Calculated properties

With r2SCAN, we obtain for a (001) slab of monoclinic silver carbonate (slab thickness = 14.8 Å) a γ_surf of 0.53 J m-2.
With PBE, we obtain for a (11-20) slab of rhombohedral In4AuPt (R-3m) (slab thickness = 7.0 Å) a γ_surf of 0.64 J m-2.
Calculations on a (100) slab of indium monotelluride-I (slab thickness = 4.3 Å) with LDA (remark: doubtful: it includes the strain energy of another functional's geometry) yield a γ_surf of 0.30 J m-2.
Calculations on a (10-10) slab of hexagonal NbTa2N3 (P-62c) (slab thickness = 13.6 Å) with PBE yield a γ_surf of 3.02 J m-2.
With PBE, we obtain for a (101) slab of θ-CuAl2 (slab thickness = 3.8 Å) a γ_surf of 1.14 J m-2.
Calculations on a (100) slab of monoclinic Al4CuRu (P21/m) (slab thickness = 8.2 Å) with SevenNet-l3i5 (machine-learned potential) yield a γ_surf of 1.45 J m-2.
Calculations on the (100) surface of orthorhombic NiGe (Pnma) (8.0 Å film) with PBEsol yield a γ_surf of 2.03 J m-2.
Calculations on a (100) slab of orthorhombic silicon carbide (SiC) (Pmma) (slab thickness = 9.0 Å) with r2SCAN+rVV10 (remark: doubtful: it includes the strain energy of another functional's geometry) yield a γ_surf of 1.85 J m-2. When SiC (phase not stated) is measured, the mean surface energy is 2.8 J/m² (ceramic).
With LDA, we obtain for a (101) slab of tetragonal Ni2Pd (I4/mmm) (slab thickness = 5.2 Å) (remark: doubtful: it includes the strain energy of another functional's geometry) a γ_surf of 2.75 J m-2.
With PBE, we obtain for a (11-20) slab of rhombohedral barium carbonate (BaCO3) (R3m) (slab thickness = 5.4 Å) a γ_surf of 0.44 J m-2.
With PBE, we obtain for a (11-20) slab of rhombohedral Al2Ga2C3 (R-3m) (slab thickness = 5.0 Å) a γ_surf of 1.65 J m-2.
Calculations on a (010) slab of orthorhombic titanium digermanide (TiGe2) (Immm) (slab thickness = 5.3 Å) with optB86b-vdW (remark: doubtful: it includes the strain energy of another functional's geometry) yield a γ_surf of 1.59 J m-2.